Calculated properties

We ran r²SCAN-D4//ωB97X-D3(BJ) on the gas-phase dissociative ionization e⁻ + Co(EtCp)(OH) → Co(OH) + EtCp⁺ + 2 e⁻ (remark: not checked against measurements; a ground state's spin is unsure) and found that its thermodynamic threshold (T = 0 K) is 11.19 eV.

We ran ωB97M-V//ωB97X-D3(BJ) on the gas-phase dissociative electron attachment e⁻ + ScCl2(NHtBu) → ScCl2⁻ + NHtBu (remark: not checked against measurements) and found that its thermodynamic threshold (T = 0 K) is 2.56 eV.

We ran r²SCAN-D4//ωB97X-D3(BJ) on the gas-phase dissociative ionization e⁻ + Co(acac)(CO) → Co(acac) + CO⁺ + 2 e⁻ (acac: acetylacetonato) (remark: not checked against measurements) and found that its thermodynamic threshold (T = 0 K) is 16.17 eV.

We ran CCSD(T)//ωB97X-D3(BJ) on the gas-phase ion-pair formation e⁻ + GeMe3(NCO) → GeMe2(NCO)⁺ + CH3⁻ + e⁻ (remark: not checked against measurements) and found that its thermodynamic threshold (T = 0 K) is 10.27 eV.

We ran ωB97M-V//ωB97X-D3(BJ) on the gas-phase dissociative electron attachment e⁻ + YEt2(NH2) → YEt2⁻ (rearranged) + NH2 (remark: not checked against measurements) and found that its thermodynamic threshold (T = 0 K) is 3.55 eV.

We ran B2GP-PLYP-D3(BJ)//ωB97X-D3(BJ) on the gas-phase ion-pair formation e⁻ + Te(OH)(OtBu) → Te(OtBu)⁺ + OH⁻ + e⁻ (remark: not checked against measurements) and found that its thermodynamic threshold (T = 0 K) is 8.92 eV.

We ran B2GP-PLYP-D3(BJ)//ωB97X-D3(BJ) on the gas-phase dissociative ionization e⁻ + CoCp(CO)(py) → Co(CO)(py) + Cp⁺ + 2 e⁻ (py: pyridine) (remark: not checked against measurements; a ground state's spin is unsure; spin-contaminated; an electronic state is unsure) and found that its thermodynamic threshold (T = 0 K) is 10.95 eV.

We ran ωB97M-V//ωB97X-D3(BJ) on the gas-phase dissociative electron attachment e⁻ + Ti(OtBu)4 → Ti(OtBu)3⁻ + OtBu (remark: not checked against measurements) and found that its thermodynamic threshold (T = 0 K) is 3.91 eV.

When the gas-phase dissociative electron attachment e⁻ + Pt(OH)(acac) → Pt(acac)⁻ + OH (acac: acetylacetonato) is calculated with ωB97M-V//ωB97X-D3(BJ) (remark: not checked against measurements), the thermodynamic threshold (T = 0 K) is 2.46 eV.

When the gas-phase ion-pair formation e⁻ + SiEt(OMe)3 → Si(OMe)3⁺ + C2H5⁻ + e⁻ is calculated with CCSD(T)//ωB97X-D3(BJ) (remark: not checked against measurements), the thermodynamic threshold (T = 0 K) is 10.25 eV.

When the gas-phase dissociative ionization e⁻ + MoCl3(NMe2) → MoCl3 + NMe2⁺ (rearranged) + 2 e⁻ is calculated with ωB97M-V//ωB97X-D3(BJ) (remark: not checked against measurements), the thermodynamic threshold (T = 0 K) is 8.52 eV.

We ran PBE0-D3(BJ)//ωB97X-D3(BJ) on the gas-phase dissociative ionization e⁻ + TeCl(NiPr2) → Te(NiPr2) + Cl⁺ + 2 e⁻ (remark: not checked against measurements) and found that its thermodynamic threshold (T = 0 K) is 15.72 eV.